Relaxed structures from a DFT study of Ni substituting for Sc at the coincidence interface of Al3Sc(111) with O-terminated α-quartz SiO2(0001)

They can include metastable forms and reference structures, such as a clean host or a free molecule. Learned potentials proposed many of the starting structures, and made any amorphous part.

A periodic cell (Al60O48Sc20Si20), relaxed in r2SCAN with the first 24 atoms held:
148
Lattice="8.6688 5.0049 0 -8.6688 5.0049 0 -0.9895 0.6145 26.0755" pbc="T T T"
Si -1.861 3.516 21.544
Si -6.321 6.066 21.567
Si 2.376 6.011 21.687
Si -1.43 8.113 21.749
O 2.099 2.583 21.96
O -2.145 4.993 22.058
O 1.904 7.372 22.425
O -1.345 9.436 22.685
O -1.459 2.54 22.798
O 2.559 5.065 23.048
O -6.461 5.19 22.994
O -0.917 7.055 22.97
Al 2.22 3.282 23.623
Al -2.137 5.674 23.707
Al 2.312 8.431 23.849
Sc 6.624 5.895 24.072
Al -0.446 3.307 24.202
Sc 0.767 5.935 24.161
Al -0.732 8.459 24.285
Al -3.807 3.241 24.42
Al 3.835 5.717 24.376
Sc -4.898 5.806 24.434
Al -7.719 5.936 24.428
Al -3.647 8.241 24.405
Sc -1.072 3.616 0.389
Al 3.329 6.05 0.416
Sc 1.821 8.506 0.438
Al 0.349 1.086 0.501
Al 1.848 3.609 0.484
Al 0.37 6.061 0.491
Al -1.106 8.592 0.474
Sc 4.683 3.522 0.643
Al -3.958 3.564 0.635
Al -5.411 6.036 0.572
Al 6.187 6.042 0.569
Al -2.528 6.089 0.611
Al 0.364 4.404 2.848
Al -1.063 1.913 2.854
Sc 1.822 1.91 2.865
Al -5.421 4.39 2.894
Al -2.502 4.381 2.893
Al 3.248 4.415 2.879
Al 6.152 4.408 2.926
Al -3.953 6.887 2.923
Sc -1.063 6.924 2.864
Al 1.819 6.905 2.853
Sc 4.702 6.888 2.902
Al 0.374 9.423 2.857
Al 3.282 2.745 5.219
Al 0.366 2.753 5.217
Al -1.069 5.242 5.228
Al -6.851 5.258 5.239
Sc 1.837 5.267 5.21
Sc 7.593 5.256 5.242
Al 0.391 7.771 5.198
Al -2.506 2.75 5.263
Sc -3.956 5.232 5.258
Al 4.717 5.269 5.274
Al -2.499 7.739 5.251
Al 3.281 7.744 5.266
Al 1.841 3.557 7.466
Al 0.342 6.13 7.477
Al 0.327 1.048 7.594
Sc 4.71 3.595 7.624
Al -5.394 6.07 7.579
Al -2.554 6.063 7.618
Al -1.069 8.579 7.573
Sc 1.828 8.576 7.616
Al -3.97 3.572 7.663
Sc -1.062 3.582 7.663
Al 3.262 6.087 7.667
Al 6.141 6.098 7.662
Al 0.674 4.609 9.605
Sc 1.776 2.004 9.795
Sc -1.036 6.871 9.905
Al -4.03 6.968 9.947
Al 0.354 9.405 9.919
Al -2.619 4.434 10.026
Al 6.258 4.428 9.982
Al -5.386 4.497 10.033
Al 3.295 4.461 10.109
Sc 4.735 6.934 10.096
Al -1.06 1.806 10.168
Al 1.851 6.954 10.249
Sc -0.444 3.986 11.873
Al -2.538 6.261 12.022
Al -7.305 5.556 12.06
Al 4.887 4.367 12.238
Al 2.502 2.929 12.276
Al 0.071 6.869 12.495
Al 2.511 8.281 12.494
Sc -1.438 1.709 13.45
O 3.979 3.166 13.415
O 5.358 5.752 13.363
O 1.239 3.413 13.462
O -8.597 5.378 13.49
O -0.221 5.409 13.591
O -3.149 6.041 13.631
O 3.676 7.824 13.702
O 0.946 7.913 13.755
Si 4.48 6.681 14.406
Si -4.162 6.963 14.427
Si 0.436 4.282 14.54
Si 0.296 9.167 14.567
O -5.408 6.079 14.966
O -0.684 3.183 15.11
O -1.125 8.647 15.132
O -2.975 2.375 15.283
O 3.628 5.64 15.266
O -3.51 7.684 15.718
O -7.534 4.811 15.79
O 1.168 4.865 15.827
Si -1.864 3.053 16.267
Si -6.161 5.531 16.279
Si -2.124 8.211 16.331
Si 2.54 5.459 16.431
O -2.151 4.488 16.922
O -5.367 4.359 17.076
O 2.219 6.904 17.057
O 6.226 4.535 17.181
O -1.482 7.039 17.239
O -6.368 6.797 17.266
O -1.464 1.982 17.391
O 3.136 4.379 17.453
Si -1.672 5.627 18.011
Si 2.876 8.072 17.96
Si 2.784 3.007 18.235
Si 6.955 5.579 18.169
O -0.23 5.223 18.608
O 4.229 7.483 18.604
O -0.286 9.977 18.573
O -4.561 7.632 19.064
O 1.803 8.44 19.094
O 1.536 3.336 19.18
O -2.78 5.747 19.183
O 6.01 5.787 19.461
Si 0.588 9.279 19.737
Si 0.465 4.355 19.8
Si 4.844 6.804 19.94
Si -3.727 6.701 20.104
O -0.675 3.444 20.453
O -7.457 5.465 20.605
O -0.346 8.251 20.556
O 1.148 5.391 20.839
O 3.689 6.021 20.759
O -3.212 2.933 20.87
O -4.827 5.837 20.933
O -2.824 7.666 21.058

A slab (Al60NiO48Sc19Si20, net moment 1.6 μB), relaxed in r2SCAN with the first 24 atoms held:
148
Lattice="8.6688 5.0049 0 -8.6688 5.0049 0 0 0 38.53" pbc="T T F"
Si -1.861 3.516 15.063
Si -6.321 6.066 15.087
Si 2.376 6.011 15.206
Si -1.43 8.113 15.268
O 2.099 2.583 15.479
O -2.145 4.993 15.578
O 1.904 7.372 15.944
O 7.324 4.431 16.205
O -1.459 2.54 16.318
O -6.461 5.19 16.513
O -0.917 7.055 16.489
O 2.559 5.065 16.567
Al 2.22 3.282 17.142
Al -2.137 5.674 17.226
Al 2.312 8.431 17.369
Sc 6.624 5.895 17.591
Al -0.446 3.307 17.721
Sc 0.767 5.935 17.681
Al -0.732 8.459 17.805
Al 0.95 0.931 17.948
Al -3.807 3.241 17.94
Al 5.022 3.236 17.925
Al 3.835 5.717 17.895
Sc -4.898 5.806 17.953
O -3.625 6.888 6.497
O 5.615 6.52 6.592
O 0.318 4.59 6.687
O 1.131 9.074 6.747
O 3.016 3.186 7.556
O 6.411 5.556 7.61
O 1.835 8.016 7.744
Si -4.37 7.159 7.883
O 1.748 2.621 8.002
Si 0.679 3.916 8.086
Si 5.179 6.472 8.149
Si 0.675 9.011 8.296
O 3.818 5.802 8.624
O -4.994 5.88 8.665
O -0.739 8.431 8.749
O -0.551 3.215 8.882
O -3.35 7.87 8.94
O 1.305 5.027 9.096
O -3.138 2.672 9.157
O -7.522 5.138 9.35
Si 2.667 5.578 9.721
Si -2.022 8.302 9.71
Si -6.056 5.65 9.84
Si -1.785 3.174 9.89
O 2.304 6.989 10.437
O -2.106 4.618 10.54
O 6.356 4.719 10.455
O 2.458 1.958 10.776
O -5.456 4.481 10.8
O 3.227 4.532 10.847
O -1.649 7.219 10.862
O -1.448 2.135 11.102
Si 2.853 8.083 11.473
Si 6.972 5.641 11.628
Si -1.724 5.784 11.573
Si 2.835 3.217 11.694
O 8.357 4.975 12.12
O 4.176 7.496 12.187
O -0.291 5.449 12.254
O 1.541 3.553 12.599
O 1.725 8.306 12.619
O 4.067 2.843 12.694
O -2.841 5.86 12.759
O 5.951 5.702 12.911
Si 0.579 9.246 13.228
Si 0.431 4.46 13.298
Si 4.848 6.76 13.435
Si -3.779 6.827 13.635
O -0.648 3.489 14
O -7.425 5.407 14.133
O -0.358 8.246 14.097
O 3.714 5.998 14.337
O -3.177 2.853 14.414
O 1.112 5.4 14.446
O -4.818 5.903 14.5
O -2.872 7.712 14.687
Sc -2.069 4.224 19.996
Al 2.332 6.655 20.021
Sc 0.826 9.113 20.045
Al -0.651 1.692 20.104
Al 0.845 4.217 20.102
Al 6.564 4.191 20.077
Al -0.625 6.666 20.103
Al 2.267 1.636 20.179
Al -4.953 4.171 20.239
Al -3.531 6.697 20.224
Al 5.188 6.651 20.172
Sc 3.682 4.128 20.251
Al -2.067 2.508 22.467
Sc 0.821 2.509 22.481
Al 3.713 2.482 22.539
Al -6.418 4.99 22.502
Al -3.505 4.983 22.508
Al -0.634 5.006 22.462
Al 2.242 5.011 22.499
Al 5.156 5.01 22.527
Al 8.045 5.012 22.469
Sc -2.063 7.521 22.488
Al 0.814 7.502 22.47
Sc 3.698 7.485 22.509
Al 0.813 0.839 24.838
Al -0.625 8.344 24.843
Al -3.511 3.34 24.863
Al -0.635 3.344 24.855
Al 2.253 3.341 24.857
Al 5.16 3.33 24.865
Sc -4.962 5.833 24.873
Al -2.07 5.841 24.869
Sc 0.816 5.85 24.851
Al 3.706 5.844 24.867
Sc 6.597 5.839 24.85
Al 2.262 8.341 24.861
Al -0.653 1.679 27.208
Al 2.256 1.678 27.197
Al -4.96 4.177 27.242
Sc -2.092 4.18 27.233
Al 0.795 4.189 27.228
Sc 3.696 4.174 27.203
Al 6.599 4.166 27.212
Al -3.512 6.67 27.248
Al 2.254 6.67 27.239
Al 5.155 6.669 27.221
Sc 0.811 9.177 27.196
Al -0.624 6.665 27.251
Sc 0.796 2.481 29.537
Al 3.708 2.522 29.52
Al -6.42 4.968 29.523
Al -2.058 2.548 29.61
Al 5.11 4.981 29.603
Al 8.057 5.026 29.564
Sc 3.752 7.471 29.569
Sc -2.038 7.55 29.605
Al -0.612 5.026 29.687
Al 2.199 4.988 29.697
Al 0.861 7.471 29.749
Al -3.519 5.036 29.823
Ni -5.314 6.037 31.305
Al 2.355 3.215 31.865
Al 5.035 3.317 31.944
Al 3.64 5.711 31.915
Sc 6.602 5.844 31.878
Al -0.419 8.562 31.889
Al 2.463 8.56 31.866
Al 0.982 0.831 31.97

A slab (Al60NiO48Sc19Si20, net moment 1.6 μB), relaxed in r2SCAN with the first 24 atoms held:
148
Lattice="8.6688 5.0049 0 -8.6688 5.0049 0 0 0 38.53" pbc="T T F"
Si -1.861 3.516 15.063
Si -6.321 6.066 15.087
Si 2.376 6.011 15.206
Si -1.43 8.113 15.268
O 2.099 2.583 15.479
O -2.145 4.993 15.578
O 1.904 7.372 15.944
O 7.324 4.431 16.205
O -1.459 2.54 16.318
O -6.461 5.19 16.513
O -0.917 7.055 16.489
O 2.559 5.065 16.567
Al 2.22 3.282 17.142
Al -2.137 5.674 17.226
Al 2.312 8.431 17.369
Sc 6.624 5.895 17.591
Al -0.446 3.307 17.721
Sc 0.767 5.935 17.681
Al -0.732 8.459 17.805
Al 0.95 0.931 17.948
Al -3.807 3.241 17.94
Al 5.022 3.236 17.925
Al 3.835 5.717 17.895
Sc -4.898 5.806 17.953
O -3.62 6.891 6.5
O 5.62 6.513 6.594
O 0.323 4.587 6.684
O 1.123 9.082 6.744
O 3.018 3.185 7.559
O 6.414 5.552 7.617
O 1.83 8.021 7.736
Si -4.369 7.158 7.885
O 1.749 2.622 8.003
Si 0.681 3.917 8.086
Si 5.181 6.471 8.15
Si 0.672 9.014 8.295
O 3.818 5.803 8.624
O -4.995 5.878 8.665
O -0.74 8.431 8.75
O -0.55 3.217 8.882
O -3.351 7.867 8.945
O 1.305 5.029 9.095
O -3.138 2.674 9.155
O -7.523 5.138 9.351
Si 2.667 5.578 9.721
Si -2.022 8.302 9.711
Si -6.056 5.65 9.839
Si -1.785 3.175 9.889
O 2.304 6.99 10.436
O -2.107 4.62 10.539
O 6.356 4.72 10.456
O 2.458 1.959 10.775
O -5.457 4.482 10.801
O 3.226 4.533 10.848
O -1.648 7.22 10.864
O -1.449 2.136 11.101
Si 2.853 8.084 11.473
Si 6.972 5.642 11.627
Si -1.724 5.784 11.574
Si 2.835 3.217 11.694
O 8.357 4.977 12.121
O 4.175 7.497 12.188
O -0.291 5.448 12.253
O 1.542 3.552 12.6
O 1.723 8.306 12.618
O 4.067 2.842 12.693
O -2.841 5.86 12.76
O 5.951 5.704 12.911
Si 0.579 9.247 13.227
Si 0.431 4.46 13.299
Si 4.847 6.761 13.435
Si -3.778 6.827 13.635
O -0.648 3.488 14
O -7.425 5.407 14.133
O -0.359 8.246 14.097
O 3.714 5.997 14.336
O -3.177 2.854 14.414
O 1.112 5.4 14.446
O -4.817 5.903 14.5
O -2.872 7.713 14.687
Sc -2.07 4.221 19.999
Al 2.33 6.654 20.024
Sc 0.825 9.113 20.042
Al -0.651 1.691 20.104
Al 0.844 4.216 20.101
Al 6.564 4.189 20.078
Al -0.624 6.665 20.103
Al 2.265 1.635 20.179
Sc 3.681 4.125 20.247
Al -4.956 4.169 20.241
Al -3.531 6.697 20.224
Al 5.188 6.651 20.177
Al -2.068 2.51 22.47
Sc 0.816 2.51 22.488
Al 3.709 2.479 22.532
Al -6.419 4.992 22.498
Al -3.506 4.984 22.513
Al -0.637 5.003 22.462
Al 2.238 5.011 22.493
Al 5.156 5.009 22.525
Al 8.042 5.011 22.465
Sc -2.066 7.517 22.493
Al 0.812 7.499 22.466
Sc 3.701 7.487 22.526
Al 0.811 0.847 24.842
Sc 0.805 5.842 24.836
Sc 6.602 5.838 24.843
Al -0.625 8.34 24.838
Al -3.511 3.344 24.896
Al -0.644 3.34 24.877
Al 2.244 3.342 24.858
Al 5.161 3.329 24.861
Sc -4.972 5.841 24.862
Al -2.08 5.832 24.883
Al 3.706 5.845 24.866
Al 2.257 8.343 24.855
Al -0.663 1.673 27.25
Al 2.246 1.67 27.227
Sc 3.706 4.16 27.166
Al 6.587 4.169 27.215
Al -3.538 6.655 27.248
Al 2.288 6.697 27.217
Sc 0.804 9.195 27.158
Al -4.959 4.146 27.277
Sc -2.048 4.194 27.293
Al 0.814 4.189 27.258
Al -0.622 6.678 27.254
Al 5.125 6.701 27.273
Al -6.372 4.954 29.548
Al 2.314 5.085 29.47
Al 5.113 5.074 29.549
Al 0.899 7.532 29.47
Sc 0.769 2.446 29.635
Al -2.167 2.488 29.643
Al 3.643 2.601 29.564
Al -3.593 4.949 29.643
Al 8.082 4.917 29.559
Sc -2.155 7.515 29.625
Al -0.563 5.054 29.854
Ni 1.257 6.102 31.318
Al 3.694 5.989 31.819
Al -0.383 8.076 31.848
Al 2.379 8.268 31.816
Al 0.874 0.506 31.92
Al 4.9 3.56 31.934
Al 2.157 3.699 31.856
Sc 6.695 5.681 31.872
Sc -5.061 6.026 31.875
